At the r²SCAN shifted to the HSE06 gap level, trigonal GaLaTeO6 (P-31c) shows an onset of direct absorption at 1 per μm of 5.71 eV, a calculated onset above band gap of 0.43 eV, an onset of direct absorption at 10 per μm of 6.02 eV, a direct absorption at 589 nm of 0.00 per μm and an efficiency of an ideal solar cell 0.5 μm thick by direct absorption of 0.0 %.

At the r²SCAN shifted to the HSE06 gap level, RbCeON (R3m) shows an onset of direct absorption at 1 per μm of 3.21 eV, a calculated onset above band gap of 0.04 eV, an onset of direct absorption at 10 per μm of 3.25 eV, a direct absorption at 589 nm of 0.00 per μm and an efficiency of an ideal solar cell 0.5 μm thick by direct absorption of 2.7 %.

According to r²SCAN+rVV10 shifted to the HSE06 gap, monoclinic C10H10N4O4S2 (P2_1/c) has an onset of direct absorption at 1 per μm of 3.48 eV, a calculated onset above band gap of 0.12 eV, an onset of direct absorption at 10 per μm of 3.64 eV, a direct absorption at 589 nm of 0.00 per μm and an efficiency of an ideal solar cell 0.5 μm thick by direct absorption of 1.3 %.

According to r²SCAN+rVV10 shifted to the HSE06 gap, monoclinic C14H12O2Se (C2/c) has an onset of direct absorption at 1 per μm of 5.01 eV, a calculated onset above band gap of 0.04 eV, an onset of direct absorption at 10 per μm of 5.15 eV, a direct absorption at 589 nm of 0.00 per μm and an efficiency of an ideal solar cell 0.5 μm thick by direct absorption of 0.0 %.

At the r²SCAN+U shifted to the HSE06 gap level, monoclinic NiB2S4O16 (C2/c) shows an onset of direct absorption at 1 per μm of 5.92 eV, a calculated onset above band gap of 0.21 eV, an onset of direct absorption at 10 per μm of 9.73 eV, a direct absorption at 589 nm of 0.00 per μm and an efficiency of an ideal solar cell 0.5 μm thick by direct absorption of 0.0 %.

According to r²SCAN+rVV10 shifted to the HSE06 gap, orthorhombic CdDyFrSe3 (Cmcm) (remark: 4f levels left out) has an onset of direct absorption at 1 per μm of 3.07 eV, a calculated onset above band gap of 0.11 eV, an onset of direct absorption at 10 per μm of 3.58 eV, a direct absorption at 589 nm of 0.00 per μm and an efficiency of an ideal solar cell 0.5 μm thick by direct absorption of 3.9 %.

According to r²SCAN+rVV10 shifted to the HSE06 gap, C16H11BrCl2O2 (P-1) has an onset of direct absorption at 1 per μm of 3.03 eV, a calculated onset above band gap of 0.06 eV, an onset of direct absorption at 10 per μm of 3.19 eV, a direct absorption at 589 nm of 0.00 per μm and an efficiency of an ideal solar cell 0.5 μm thick by direct absorption of 4.2 %.

According to r²SCAN shifted to the HSE06 gap, orthorhombic Ba3GeO4 (Pmn2_1) has an onset of direct absorption at 1 per μm of 3.59 eV, a calculated onset above band gap of 0.00 eV, an onset of direct absorption at 10 per μm of 3.90 eV, a direct absorption at 589 nm of 0.00 per μm and an efficiency of an ideal solar cell 0.5 μm thick by direct absorption of 0.9 %.

At the r²SCAN+rVV10 shifted to the HSE06 gap level, triclinic K2PS5 (P-1) shows an onset of direct absorption at 1 per μm of 3.17 eV, a calculated onset above band gap of 0.10 eV, an onset of direct absorption at 10 per μm of 3.70 eV, a direct absorption at 589 nm of 0.00 per μm and an efficiency of an ideal solar cell 0.5 μm thick by direct absorption of 3.1 %.

According to r²SCAN shifted to the HSE06 gap, rhombohedral HgLi3Na3Cl8 (R-3m) has an onset of direct absorption at 1 per μm of 4.62 eV, a calculated onset above band gap of 0.72 eV, an onset of direct absorption at 10 per μm of 5.17 eV, a direct absorption at 589 nm of 0.00 per μm and an efficiency of an ideal solar cell 0.5 μm thick by direct absorption of 0.0 %.

According to r²SCAN shifted to the HSE06 gap, Na4ScSbO6 (C2) has an onset of direct absorption at 1 per μm of 5.01 eV, a calculated onset above band gap of 0.16 eV, an onset of direct absorption at 10 per μm of 5.57 eV, a direct absorption at 589 nm of 0.00 per μm and an efficiency of an ideal solar cell 0.5 μm thick by direct absorption of 0.0 %.

At the r²SCAN shifted to the HSE06 gap level, monoclinic Al4Lu2Sr6O15 (C2) shows an onset of direct absorption at 1 per μm of 5.84 eV, a calculated onset above band gap of 0.13 eV, an onset of direct absorption at 10 per μm of 6.92 eV, a direct absorption at 589 nm of 0.00 per μm and an efficiency of an ideal solar cell 0.5 μm thick by direct absorption of 0.0 %.

At the r²SCAN+rVV10 shifted to the HSE06 gap level, rhombohedral Te4O9 (R-3) shows an onset of direct absorption at 1 per μm of 3.77 eV, a calculated onset above band gap of 0.19 eV, an onset of direct absorption at 10 per μm of 3.89 eV, a direct absorption at 589 nm of 0.00 per μm and an efficiency of an ideal solar cell 0.5 μm thick by direct absorption of 0.3 %.

At the r²SCAN shifted to the HSE06 gap level, monoclinic neodymium hydroxide sulfate (P2_1/c) (remark: 4f levels left out) shows an onset of direct absorption at 1 per μm of 7.66 eV, a calculated onset above band gap of 0.28 eV, an onset of direct absorption at 10 per μm of 7.85 eV, a direct absorption at 589 nm of 0.00 per μm and an efficiency of an ideal solar cell 0.5 μm thick by direct absorption of 0.0 %.

At the r²SCAN+rVV10 shifted to the HSE06 gap level, Cs2CdBr2F2 (I4/mmm) shows an onset of direct absorption at 1 per μm of 4.75 eV, a calculated onset above band gap of 0.19 eV, an onset of direct absorption at 10 per μm of 5.75 eV, a direct absorption at 589 nm of 0.00 per μm and an efficiency of an ideal solar cell 0.5 μm thick by direct absorption of 0.0 %.

According to r²SCAN shifted to the HSE06 gap + spin-orbit coupling, monoclinic BeTlRbCl4 (P2_1/m) has an onset of direct absorption at 1 per μm of 5.32 eV, a calculated onset above band gap of 0.06 eV, an onset of direct absorption at 10 per μm of 5.36 eV, a direct absorption at 589 nm of 0.00 per μm and an efficiency of an ideal solar cell 0.5 μm thick by direct absorption of 0.0 %.

At the r²SCAN shifted to the HSE06 gap level, Sr3Ga2ZrO8 (P-3m1) shows an onset of direct absorption at 1 per μm of 5.19 eV, a calculated onset above band gap of 0.07 eV, an onset of direct absorption at 10 per μm of 6.06 eV, a direct absorption at 589 nm of 0.00 per μm and an efficiency of an ideal solar cell 0.5 μm thick by direct absorption of 0.0 %.

At the r²SCAN shifted to the HSE06 gap level, tetragonal calcium chromate(VI) (I4_1/amd) shows an onset of direct absorption at 1 per μm of 3.91 eV, a calculated onset above band gap of 0.21 eV, an onset of direct absorption at 10 per μm of 4.25 eV, a direct absorption at 589 nm of 0.00 per μm and an efficiency of an ideal solar cell 0.5 μm thick by direct absorption of 0.1 %.

At the r²SCAN shifted to the HSE06 gap level, trigonal V2MgAg2BaO8 (P-3) shows an onset of direct absorption at 1 per μm of 4.54 eV, a calculated onset above band gap of 0.12 eV, an onset of direct absorption at 10 per μm of 4.61 eV, a direct absorption at 589 nm of 0.00 per μm and an efficiency of an ideal solar cell 0.5 μm thick by direct absorption of 0.0 %.

According to r²SCAN+U shifted to the HSE06 gap, monoclinic NiVP2O8 (P2_1/m) has an onset of direct absorption at 1 per μm of 3.00 eV, a calculated onset above band gap of 0.06 eV, an onset of direct absorption at 10 per μm of 3.88 eV, a direct absorption at 589 nm of 0.00 per μm and an efficiency of an ideal solar cell 0.5 μm thick by direct absorption of 4.1 %.

At the r²SCAN+rVV10 shifted to the HSE06 gap level, C14H8N6S2 (P-1) shows an onset of direct absorption at 1 per μm of 3.54 eV, a calculated onset above band gap of 0.06 eV, an onset of direct absorption at 10 per μm of 3.71 eV, a direct absorption at 589 nm of 0.00 per μm and an efficiency of an ideal solar cell 0.5 μm thick by direct absorption of 1.1 %.

At the r²SCAN+U shifted to the HSE06 gap level, monoclinic MoCrCsF6 (C2/c) shows an onset of direct absorption at 1 per μm of 4.98 eV, a calculated onset above band gap of 1.07 eV, an onset of direct absorption at 10 per μm of 9.58 eV, a direct absorption at 589 nm of 0.00 per μm and an efficiency of an ideal solar cell 0.5 μm thick by direct absorption of 0.0 %.

According to r²SCAN+rVV10 shifted to the HSE06 gap, K3NbS4 (Pnma) has an onset of direct absorption at 1 per μm of 3.52 eV, a calculated onset above band gap of 0.21 eV, an onset of direct absorption at 10 per μm of 3.62 eV, a direct absorption at 589 nm of 0.00 per μm and an efficiency of an ideal solar cell 0.5 μm thick by direct absorption of 1.2 %.

According to r²SCAN+U shifted to the HSE06 gap, SrCd2MnF8 (I-4) has an onset of direct absorption at 1 per μm of 6.16 eV, a calculated onset above band gap of 1.85 eV, an onset of direct absorption at 10 per μm of 7.05 eV, a direct absorption at 589 nm of 0.00 per μm and an efficiency of an ideal solar cell 0.5 μm thick by direct absorption of 0.0 %.